{"formula": "a-Al2O3 on a-InGa3Zn2O8", "case": "Al atom (bonded to 4 O at 1.74 to 1.78 Å; 2.2 Å from the defect's centre; 0.1 Å into the amorphous InGa3Zn2O8 from the interface) at an O vacancy (charge 0; 0.2 Å into the amorphous InGa3Zn2O8 from the interface) in a stack", "xc": "PBEsol ΔSCF on HSE06 geometries", "remark": "atoms' shifts narrowly missed their lab check; one small model of the interface; the frozen core made Al's shifts 12% off in test molecules", "defect-induced shift in the Al 2p binding energy of the same atom [eV]": -0.06, "initial-state contribution to the Al 2p core-level shift relative to the same atom without the defect [eV]": -0.09, "screening part of the defect-induced Al 2p core-level shift (same atom, with vs. without the defect) [eV]": 0.03}